Simulation summary

Task: estimate the r2SCAN meta-GGA result for Ga3AlN2P2 in P3m1.
Answer: E_form -0.53 eV atom⁻¹